vapor-phase conversion of TaHF₄ and AlH₃ into TaH₂F₃ and AlH₂F by exchange of ligands / PW6B95-D3(BJ)//ωB97X-D3(BJ) (remark: not checked against measurements) / reaction enthalpy ΔHr (298 K) -2.8 kJ/mol
F-43m ZnTe with [Sb_Te] = 1.1×10²¹ cm⁻³ (6.25% of Te sites), periodic array of neutral dopants, at the undoped r2SCAN+rVV10 lattice, no spin-orbit coupling / LAK on r2SCAN geometries (remark: the same calculation in HSE06 missed its lab check; the mass is rough, as the band is strongly mixed) / m*_opt (holes) 0.536 m0 / unscreened plasma frequency 1.69 eV